DFT results

[DFT (r2SCAN)] Ni₂PdGe₂ [P1]: lattice constant a = 3.667 Å, lattice constant b = 5.302 Å, lattice constant c = 6.911 Å
[v2-sregTM] Co₃Fe₄ [R3̄m]: calculated band gap = 0.00 eV
[DFT (r2SCAN)] Ge₁₀SiC [Cm], neutral Ge interstitial, supercell size: 36 atoms, reference: pure elements: defect formation energy = 1.03 eV
[rev-vdW-DF2] SnNi2Se2S [C2/m] (remark: doubtful: it includes the strain energy of another functional's geometry): energy of mixing from SnNi2Se3 and SnNi2S3 in the P-3m1 structure = 6.438 meV/atom
[rev-vdW-DF2] ScTeCl [Pmmn]: volume = 28.4 Å³ per atom
[DFT (PBEsol)] rhombohedral bismuth ferrite [R3c], Se incorporated on the Fe sublattice, 1/8 substitution: substitution energy = 3.19 eV
[DFT-LDA] CmAs [Fm3̄m]: density of states within about 0.2 eV of the Fermi level = 0.238 states/eV per atom, mean Fermi velocity = 4.805 10⁵ m/s, spin polarisation near the Fermi level = -0.97 %, largest spin moment on one atom = 6.609 μB
[hybrid DFT (HSE06)] HfZr2CN2 [I4/mmm], (100) surface, 9.7 Å film: calculated band gap = 0.00 eV
[hybrid DFT (HSE06)] NbTiSi [Ima2] (remark: doubtful: it includes the strain energy of another functional's geometry): energy of formation = -0.75 eV per atom
[hybrid DFT (HSE06)] Pb₈S₃Se₄Te [P4/mmm], Cl incorporated on the Se sublattice (site 2 of 2), 1/8 substitution (remark: doubtful): net spin moment of the cell = 0.000 μB, largest spin moment on one atom = 0.000 μB
[DFT (r2SCAN)] SiGe [P6₃mc], neutral Si vacancy (site 2 of 3), supercell of 36 atoms, under germanium-rich conditions (remark: doubtful): defect formation energy = 3.63 eV
[hybrid DFT (HSE06)] Y3PdAg2 [P4/mmm]: density of states within about 0.2 eV of the Fermi level = 0.646 states/eV per atom
[DFT (r2SCAN)] BiIn₂LiS₂ [I4̄m2]: density of states within about 0.4 eV of the Fermi level = 0.097 states/eV per atom, shear modulus (Hill average) = 15.79 GPa, Young's modulus (Hill average) = 41.42 GPa, elastic constant C11 = 73.79 GPa, elastic constant C12 = 25.37 GPa, elastic constant C13 = 30.52 GPa
[DFT (PBEsol)] SnRh₆Cr [P4/mmm], neutral C at an interstitial site, 32 atoms per supercell (remark: doubtful): net spin moment of the cell = 2.845 μB
[vdW-DF-cx] Pt₂CoFe [Cm], (010) slab, t_film = 6.7 Å: net moment = 1.43 μB per atom
[optB88-vdW] Cu₁₅Ni [P6̄m2], neutral H at an interstitial site, 48 atoms per supercell: density of states within about 0.4 eV of the Fermi level = 0.329 states/eV per atom
[DFT (PBEsol)] Ru₃TaSi₂ [P4/mmm], neutral C at an interstitial site, 24 atoms per supercell: density of states within about 0.4 eV of the Fermi level = 0.368 states/eV per atom
[DFT (r2SCAN)] cesium calcium bromide [Cmcm], (110) slab, t_film = 12.4 Å: surface energy = 0.26 J/m²
[DFT (PBEsol)] Ni3Ag3Sn2 [R-3m], (11-20) surface, 10.9 Å film: density of states within about 0.2 eV of the Fermi level = 0.546 states/eV per atom
[PET-OMat-S (machine-learned potential)] Al₆NiCoPt₂ [Pm]: shear modulus (Hill average) = 70.73 GPa, Young's modulus (Hill average) = 181.7 GPa, highest zone-centre vibration of the computed cell = 373.3 cm⁻¹, energy of mixing from PtNiAl3 and PtCoAl3 in the P21/m structure = -3.858 meV/atom, Poisson's ratio (Hill average) = 0.284, longitudinal speed of sound in a polycrystal = 5.641 km/s
[hybrid DFT (HSE06)] Fe₂CsSe₃ [Cmcm], (110) slab, t_film = 14.8 Å: density of states within about 0.2 eV of the Fermi level = 0.253 states/eV per atom, spin polarisation near the Fermi level = 99.53 %, largest spin moment on one atom = 2.639 μB
[DFT-LDA] SnCa₄GeTe₆ [C2/m] (remark: doubtful: the cell and its end members may not have kept one structure): energy of mixing from Ca2SnTe3 and Ca2GeTe3 in the Immm structure = 0.444 meV/atom
[DFT (r2SCAN)] In₂AsSb [I4̄2d], (110) slab, t_film = 13.4 Å: mean distance to the nearest neighbour = 2.685 Å, distance between the film's outermost nuclei = 11.89 Å, shortest distance between two atoms = 2.610 Å
[hybrid DFT (HSE06)] ThSi2-type yttrium disilicide [I4₁/amd]: density of states within about 0.4 eV of the Fermi level = 0.329 states/eV per atom